Computed values

r²SCAN-D4/SMD//B3LYP-D4 gives the aqueous cleavage of the Si-Si bond of SiH2(OH)-Si(SiH3)3 (a cluster model of silicon) by water (3 further explicit waters, in pure water, direct path with no adduct) (remark: this method missed its lab check; the change with temperature is unreliable) a log10 of the Eyring rate per bond in s⁻¹ (80 °C, in pure water) of 1.4 and a log10 of the Eyring rate per bond in s⁻¹ (160 °C, in pure water) of 2.3. r²SCAN-D4/SMD//B3LYP-D4 gives the aqueous cleavage of the Ge-H bond of GeH(GeH3)2-H (a cluster model of germanium) by acid hydrolysis with H3O⁺ (3 further explicit waters, etchant at 1 mol/L, direct path with no adduct) (remark: this method missed its lab check; the change with temperature is unreliable; ωB97M-V's barriers for Ge and SiGe are far above those from measured etch rates) a log10 of the Eyring rate per bond in s⁻¹ (80 °C, 1 mol/L of etchant) of -7.8 and a log10 of the Eyring rate per bond in s⁻¹ (160 °C, 1 mol/L of etchant) of -5.5.